First-principles data

Task: estimate the DFT (r2SCAN) result for HfGeH in Cmcm, orthorhombic.
Answer: formation energy -0.3 eV per atom

Task: estimate the r2SCAN+rVV10 result for BiAsTe3 in P21/m, monoclinic.
Answer: formation energy -0.1 eV per atom

Q: What does DFT (r2SCAN) give for SrCuSn2 in Cmcm, orthorhombic?
A: The formation energy is -0.5 eV per atom.

Task: estimate the DFT (r2SCAN) result for Mg7Ga4 in P-6m2, hexagonal.
Answer: formation energy -0.1 eV per atom

Task: estimate the r2SCAN+rVV10 result for LuBeGe in P-6m2, hexagonal.
Answer: formation energy -0.7 eV per atom

Task: estimate the r2SCAN+rVV10 result for HfTaSe4 in C2/m, monoclinic.
Answer: formation energy -1.2 eV per atom

Task: estimate the DFT (r2SCAN) result for NaCaYMoO6 in P21, monoclinic.
Answer: formation energy -2.9 eV per atom

Task: estimate the DFT (r2SCAN) result for Ti2NiSi2 in Immm, orthorhombic.
Answer: formation energy -0.8 eV per atom

Q: What does r2SCAN+D4 give for SiAs4Te7 in P-3m1, trigonal?
A: The formation energy is 0.1 eV per atom.

Task: estimate the DFT (r2SCAN) result for MgS in F-43m, cubic.
Answer: formation energy -1.6 eV per atom
As measured, MgS (Fm-3m) has a formation enthalpy of -346 kJ/mol, or -1.793 eV/atom (298.15 K).

Q: What does DFT (PBEsol) give for Ti3Ni13 in P4/mmm, tetragonal?
A: The formation energy is -0.4 eV per atom.

Task: estimate the DFT (r2SCAN) result for TlPt2Se3 in P-3m1, trigonal.
Answer: formation energy -0.5 eV per atom